{"compound": "rutile TiO2 with 1 Mg_Ti and 1 V_O per 8-f.u. cell", "system": "(110) film at a biaxial strain of +2%, lowest-energy atomic arrangement found, space group P1, ideal rutile basis with a ≤ b", "method": "PBEsol", "remark": "not checked against measurements; for one orientation of the dopants", "lattice constant a [Å]": 4.622, "b-axis lattice constant [Å]": 4.632, "c-axis length [Å]": 3.033, "cell volume divided by the number of formula units [Å3]": 32.47, "largest deviation of α, β or γ from 90° [deg]": 0.2}
{"compound": "α-cristobalite SiO2(101) with 4.9 single silanols per nm²", "system": "ordered monolayer of the silanetriol C2H8O3Si (O-H* + R-Si(OH)3 → O-Si(OH)2R* + H2O, R = ethyl), 4.9 molecules per nm², 2 per cell", "method": "rev-vdW-DF2", "remark": "this kind of calculation missed its lab check; the silanes aren't cross-linked", "adlayer thickness from the outermost atom of the uncoated surface to that of the adsorbates, disregarding hydrogen [Å]": 4.1}
{"compound": "amorphous Al2O3 surface with an OH density of 7.2 nm⁻²", "system": "reaction O-H* + MoCl5 → O-MoCl4* + HCl at a full inhibitor layer of bis(dimethylamino)dimethylsilane (bound by SiMe2(NMe2)2 + H* → SiC4H12N* + C2H7N; 1.8 per nm²), 1.11 nm² supercell", "method": "r2SCAN+rVV10", "remark": "not checked against measurements; one patch of a glass that a learned potential made; the slab has a lower form", "ΔE_rxn (separated reactants → adsorbed products) [eV]": -1.07, "energy of the separated products relative to the separated reactants [eV]": -1.06}
{"compound": "D022-TiGa3", "space_group": "I4/mmm", "system": "(101) top surface, current in that plane and perpendicular to [010], single crystal with fully diffuse surfaces", "method": "r2SCAN + a Boltzmann size-effect model", "remark": "not checked against measurements; its bulk resistivity comes from a calculation that missed its lab check", "resistivity at 295 K for a film thickness of 5 nm [micro-ohm cm]": 27.6, "resistivity at 295 K for a film thickness of 10 nm [micro-ohm cm]": 20.1, "resistivity at 295 K for a film thickness of 20 nm [micro-ohm cm]": 16.2}